Computed values

| crystal | symmetry | functional | result |
|---|---|---|---|
| ordered In0.25Ga0.75As | #160 | r2SCAN | lowest optical phonon at the zone centre (negative if imaginary) 42.67 cm⁻¹; mean lattice thermal conductivity at 300 K 20.47 W/(m K); lattice thermal conductivity across the c axis at 300 K 22.65 W/(m K); lattice thermal conductivity along the c axis at 300 K 16.11 W/(m K); mean lattice thermal conductivity at 300 K with a single isotope of each element 20.75 W/(m K) |
| Ba2Ag3Ga | #25 | LDA | lowest optical phonon at the zone centre (negative if imaginary) 65.88 cm⁻¹ |